[r2SCAN+rVV10//rev-vdW-DF2] the reaction cyclo[C(CH2CH3)CH2CH2CH2CHCH]* → cyclo[C(CH2CH3)CH2CH2CHCHCH]* + H* on Ru(10-15) (remark: the same calculation in rev-vdW-DF2 missed its lab check): intrinsic activation energy of the surface step, from the adsorbed reactant = 0.38 eV
[optB88-vdW//rev-vdW-DF2] the reaction Ni(NO)* → Ni* + NO* on Ni-terminated δ-Ni2Si(100) (axes b < a < c) (remark: the same calculation in rev-vdW-DF2 missed its lab check; an earlier saddle may be higher): intrinsic activation energy of the surface step, from the adsorbed reactant = 0.37 eV